EuAu [No. 63], biaxially strained by +0.8% in the (001) plane / PET-OMat-S (machine-learned potential) / volume: 28.1 Å3/atom
BiTaO4 [No. 36] / DFT (PBEsol) / bulk modulus: 81 GPa
C2H8MnN2O4Te2 [No. 14], external pressure of 8 GPa / DD-RSH-CAM / magnetization M: 0.26 μB per atom
C5H10N2Te2 [C2/c], at 6 GPa / r2SCAN+D3(BJ) / volume: 8.5 Å3/atom